Simulation summary

At the SevenNet-0 (machine-learned potential) level, rhombohedral Au3Pb2Sb3O8 in R32 shows a lowest Γ-point phonon frequency excluding acoustic modes (imaginary reported as negative) of -226.6 1/cm.
At the PBEsol level, cubic Pb3NSb in Pm-3m shows a lowest Γ-point phonon frequency excluding acoustic modes (imaginary reported as negative) of -204.3 1/cm.
At the LDA level, a 2D sheet of BiInPBr shows a lowest Γ-point phonon frequency excluding acoustic modes (imaginary reported as negative) of 62.58 1/cm.
At the PBEsol level, tetragonal LiKTe in P4/nmm (+2% biaxial strain in the (001) plane) shows a lowest Γ-point phonon frequency excluding acoustic modes (imaginary reported as negative) of 68.94 1/cm.